Computed values

formula; space group; case; functional; result
CsRbNa2O2; P4mm; -; hybrid DFT (HSE06); calculated band gap 3.6 eV
rhombohedral Bi3Sb2Te4I; R3m, #160; -; r²SCAN+D4; volume 36 Å³/atom
L21 Rh2CuSn; -; -; DFT (r2SCAN); centre of the filled Cu d states -2.32 eV
Ti2TcFe; Fm-3m; -; DFT (r2SCAN); "density 7.43 g/cm³; energy above competing phases 7 meV/atom; cohesive energy 5.45 eV/atom; states at Fermi level 0.47 per eV per atom"
CaTi2O4; Cmcm; no spin; r²SCAN+U; formation energy -3.2 eV/atom
LiSrVO4; P21/c; compare: mixture; RPBE against the same mixture; energy in RPBE above the mixture of its competing phases -4 meV per atom
orthorhombic BaAuSeF; Cmme, #67; -; r²SCAN+rVV10; "density 7.77 g/cm³; energy above competing phases -42 meV/atom; cohesive energy 4.66 eV/atom"
tetragonal europium nickel copper phosphide EuNiCuP2; I-4m2, #119; -; r²SCAN+U, with Eu²⁺ and U = 5 eV; "position of the lowest empty 4f level by r2SCAN+U 8.7 eV; position of the highest filled 4f level by r2SCAN+U -1.2 eV"
hexagonal cerium cobalt silicide CeCo3Si2; P6/mmm, #191; -; DFT (PBE); calculated band gap 0.0 eV
FeSi2O5(OH); P-1; -; r²SCAN+U; formation energy -2.4 eV/atom
tetragonal lithium yttrium beryllium oxide LiYBe2O4; I-4, #82; -; DFT (r2SCAN); formation energy -3.0 eV/atom
rhombohedral Ca2AsBr; R-3m, #166; -; hybrid DFT (HSE06); calculated least direct gap 2.25 eV
CrPt6Ga; Fm-3m; -; DFT (PBE); magnetic moment 0.3 μB/atom
tetragonal lanthanum iron nickel germanide LaFeNiGe2; I-4m2, #119; -; DFT (r2SCAN); "density 7.44 g/cm³; energy above competing phases 76 meV/atom; cohesive energy 4.77 eV/atom; states at Fermi level 0.62 per eV per atom"
tetragonal PdPt3 intermetallic; I4/mmm, #139; -; DFT (PBE); formation energy 0.0 eV/atom
monoclinic rubidium rhodium fluoride RbRhF4; C2/c, #15; -; hybrid DFT (HSE06); calculated band gap 3.0 eV